We ran PBEsol ΔSCF on HSE06 geometries on a Si atom (bonded to 3 O at 1.62 to 1.64 Å and 1 Si at 2.43 Å; 1.4 Å from the defect's centre; 3.6 Å into the amorphous SiO2 from the interface) at an O vacancy (charge 0; 3.4 Å into the amorphous SiO2 from the interface) in a stack of SiO2 on Si(110) (remark: atoms' shifts narrowly missed their lab check; one small model of the interface; the frozen core made Si's shifts 12% too large in test molecules; includes this model's interface dipole) and found that its binding-energy shift of the Si 2p photoemission line from its mean position in the defect-free Si interior is 2.94 eV, its initial-state component of the Si 2p binding-energy shift, referenced to the average peak position inside the pristine silicon is 1.12 eV and its core-hole relaxation contribution to the Si 2p photoelectron binding-energy shift, with zero at the mean line inside the defect-free silicon is 1.82 eV.
When a Si atom (bonded to 3 O at 1.64 Å and 1 Si at 2.41 Å; 1.4 Å from the defect's centre; 2.6 Å into the amorphous SiO2 from the interface at the Si face (0001) of 4H-SiC) at an O vacancy (charge +2; 2.7 Å into the amorphous SiO2 from the interface at the Si face (0001) of 4H-SiC) in a stack of SiO₂/4H-SiC (polar faces) is calculated with r2SCAN ΔSCF on HSE06 geometries (remark: atoms' shifts narrowly missed their lab check; one small model of the interface; the frozen core made Si's shifts 12% too large in test molecules; not converged with the cell's size), the ΔBE (Si 2p, same atom, with defect minus without) is -0.26 eV.
When a Si atom (bonded to 4 O at 1.60 to 1.75 Å; 2.7 Å from the defect's centre; 2.7 Å into the amorphous SiO2 from the interface) at an O vacancy (charge +2; 4.3 Å into the amorphous SiO2 from the interface) in a stack of SiO₂ on (11̄00)-oriented GaN is calculated with PBEsol ΔSCF on HSE06 geometries (remark: atoms' shifts narrowly missed their lab check; one small model of the interface; the frozen core made Si's shifts 12% too large in test molecules), the ΔBE (Si 2p, same atom, with defect minus without) is 1.50 eV, the initial-state component of the Si 2p CLS vs. the same atom in the defect-free cell is 1.67 eV and the final-state (screening) contribution to the Si 2p binding energy shift relative to the same atom in the defect-free structure is -0.17 eV.
When a Si atom (bonded to 3 N at 1.76 to 2.03 Å; 3.7 Å from the defect's centre; 5.4 Å into the amorphous Si3N4 from the other interface) at an N vacancy (charge -3; 5.8 Å into the amorphous Si3N4 from the interface) in a stack of SiO₂-on-Si₃N₄ structure is calculated with PBEsol ΔSCF on HSE06 geometries (remark: atoms' shifts narrowly missed their lab check; one small model of the interface; atoms move off their sites; a lower structure may be missing; the frozen core made Si's shifts 12% too large in test molecules), the ΔBE (Si 2p, same atom, with defect minus without) is -3.17 eV, the initial-state component of the Si 2p CLS vs. the same atom in the defect-free cell is -3.04 eV and the final-state (screening) contribution to the Si 2p binding energy shift relative to the same atom in the defect-free structure is -0.13 eV.